DFT results

| crystal | case | theory | remark | static permittivity perpendicular to c (at fixed strain) | static permittivity along c (at fixed strain) |
|---|---|---|---|---|---|
| wz-GaN:Be,Sn with 4.17% Be and 4.17% Sn as percentages of all cation sites | fully relaxed, single Ga44Be2Sn2N48 SQS | PBEsol | not checked against measurements | 10.37 | 11.49 |
| wurtzite AlN with 50% Sc on the cation sublattice, the Sc atoms filling neighboring basal planes in turn | fully relaxed Al24Sc24N48 supercell | LDA | - | 10.80 | 12.63 |
| AlN (wurtzite), Sc content 41.7% of cation sites | (0001) film, -3% biaxial strain, one Al28Sc20N48 SQS | LDA | not checked against measurements | 9.97 | 12.54 |
| wurtzite GaN with Gd on 8.33% of the cation sites | (0001) film at +3% biaxial strain, one quasi-random Ga44Gd4N48 cell | r2SCAN+rVV10 | not checked against measurements | 11.29 | 12.27 |